Computed values

the symmetrical Σ5 (310) tilt boundary about [001] in fcc copper was studied in PBEsol (remark: not checked against measurements), where its work of separation equals 2.97 J m⁻².

Within RPA@PBEsol//r2SCAN+rVV10, EtOH adsorbed on bare anatase TiO2(101) (molecularly adsorbed at 0.86 per nm²) is found to have a binding energy to the surface (negative if bound) of -1.06 eV.

P solute atom at the [1-10]-axis Σ11 symmetric tilt CSL boundary on the (113) plane of fcc Rh (solute coverage of one atom per 0.84 nm²) was studied in r2SCAN (remark: only its sign was checked against measurements), where its change in Griffith work of interfacial separation per solute atom (Rice-Wang, negative if embrittling), solute at the energetically preferred site on either fracture surface equals -1.74 eV and its ΔW_sep (solute at its lowest-energy fracture-surface site) equals -0.33 J m⁻².

A Zn atom (bonded to 4 O; 3.68 Å from the defect) at interstitial H (charge -1; as H on metal; nearest metals Zn at 1.7 Å, Zn at 1.7 Å, Zn at 2.6 Å, Zn at 2.8 Å and Zn at 3.3 Å) in amorphous InGaZnO4 was studied in HSE06 on r2SCAN geometries (remark: such values missed their lab check; a learned potential made the glass; usually not the lowest form at this charge; includes a lasting rearrangement of the glass), where its ⁶⁷Zn quadrupole coupling C_Q (eQV_zz/h) equals -21.1 MHz.

The reaction C4H7O2* + H* → C3H8 + CO2* at a full inhibitor layer of butanoic acid (bound by nPrCOOH + OH* → C4H7O2* + H2O; 3.4 per nm²) on amorphous SiO2 with 4.1 OH per 100 Å² of surface (surface cell area 1.45 nm²) was studied in rev-vdW-DF2//r2SCAN+rVV10 (remark: r2SCAN+rVV10 missed its lab check on layers' densities and losses; one patch of a glass that a learned potential made; the gaseous product is hardly bound there; the slab has a lower form), where its ΔE_r (products adsorbed on the surface) equals 2.71 eV.

Within B2GP-PLYP-D3(BJ)//ωB97X-D3(BJ), e + GaCl2(NH2) → NH2 + GaCl2+ + 2e (dissociative ionization, gas phase) (remark: not checked against measurements) is found to have a thermochemical threshold E_th(0 K) of 11.79 eV.

CH2* → CH* + H* on Ni/Si-terminated NiSi(111) was studied in RPBE//rev-vdW-DF2, where its transition-state energy relative to the adsorbed reactant equals 1.31 eV.

Within HSE06, an interstitial O2 molecule in 2:1:3 amorphous In-Ga-Zn oxide (ratio In:Ga:Zn) (at a site beside a void where it rests at charge 0 as a triplet O2 molecule, with O bonded to Zn at 2.32 Å, and O bonded to Zn at 2.35 Å) (remark: a learned potential made the glass; not checked against measurements, and a related check on crystals missed; one site in one model; includes a lasting rearrangement of the glass) is found to have an effective Hubbard correlation energy U of the defect of 0.04 eV.